{"formula": "bare Pd(111)", "case": "surface Pd atom (bonded to 9 Pd, and to O of the adsorbate; 0.1 Å above the adsorbate-free surface's top heavy atom) beside intact adsorbed MeOH, coverage 0.95 per nm²", "xc": "r2SCAN on r2SCAN+rVV10 geometries", "Q_Bader of Pd (ground state) [e]": 0.11, "Bader charge on core-ionised Pd, counting the hole's positive charge [e]": 0.26}
{"formula": "TiAlN2", "sg": "I41/amd, #141", "case": "Pd_{i} defect, an ordered alloy", "xc": "r2SCAN", "q_Bader(Pd) [e]": -0.54, "magnetic moment on the Pd atom [μB]": 0, "Ω_rel [Å^3]": 26.3, "shortest Pd-N interatomic distance [Å]": 1.95, "shortest Pd-Al interatomic distance [Å]": 2.16, "shortest Pd-Ti interatomic distance [Å]": 2.39}
{"formula": "amorphous Ir45Ta55 with one Ir atom replaced by Pd", "case": "mean over sites", "xc": "r2SCAN", "remark": "a learned potential made the glass", "QTAIM charge of Pd [e]": -0.77, "Bader volume of Pd [Å^3]": 16.6, "magnetic moment on Pd [μB]": 0, "nearest-neighbour distance from Pd [Å]": 2.65}
{"formula": "zirconium monocarbide (ZrC)", "sg": "Fm-3m, #225", "case": "migration of the Pd interstitial", "xc": "r2SCAN", "Bader charge of Pd in the lowest-energy configuration [e]": -0.99, "μ(Pd) in the lowest-energy state [μB]": 0, "ΔV_rel (ground state) [Å^3]": 21.3, "closest Pd-C contact in the lowest-energy structure [Å]": 2.18, "closest Pd-Zr contact in the lowest-energy structure [Å]": 2.57}